Computed values

DFT-LDA predicts that C4H3N3 (#7) (under uniaxial strain of +1.5% in the [001] direction) (remark: doubtful) has a CBM effective mass of 3.57 m_e.
WC predicts that BaCaBiBr (#166) (uniaxial strain ∥ [1-100]: -4.5%, transverse dimensions constant) has a calculated minimum direct band gap of 1.936 eV.